Calculated properties

crystal & space group & system & method & remark & result \\
\hline
Sc5CoGa4 & P4/mmm & - & DFT-PBEsol & - & formation energy -0.60 eV per atom \\
iron manganese tin nitride Fe$_{2}$MnSnN & P4/mmm & copper substituting for iron, 1 in 12 & vdW-DF2 & doubtful & density of states within about 0.4 eV of the Fermi level 0.939 states/eV per atom; spin polarisation near the Fermi level -17.82 %; net spin moment of the cell 12.72 μB; largest spin moment on one atom 1.302 μB \\